1. ScSnMoO6 (P42nm): r2SCAN+U average self-force constant of Sc 233 N/m, average self-force constant of Sn 390 N/m, average self-force constant of Mo 475 N/m, average self-force constant of O 218 N/m